InAlAsSb (Pmmn) | PBEsol+D3(BJ) | D(E) averaged from about 0.2 eV below to about 0.2 eV above E$_{F}$ 0.389 states/eV per atom
LaPt2Zn3 (P6/mmm) | GGA-PBEsol (remark: doubtful) | D(E) averaged from about 0.2 eV below to about 0.2 eV above E$_{F}$ 0.430 states/eV per atom
Ga$_{3}$Nb$_{4}$ (#191) | r²SCAN | D(E) averaged from about 0.2 eV below to about 0.2 eV above E$_{F}$ 0.757 states/eV per atom | Hill-averaged shear modulus G$_{H}$ 77.84 GPa | VRH Young's modulus 202.8 GPa | elastic stiffness constant C$_{11}$ 256.4 GPa | elastic stiffness constant C$_{12}$ 142.7 GPa | elastic stiffness constant C$_{13}$ 100.0 GPa
Al$_{2}$Pt$_{3}$Rh$_{3}$ (#47) | r2SCAN+rVV10 | D(E) averaged from about 0.2 eV below to about 0.2 eV above E$_{F}$ 0.634 states/eV per atom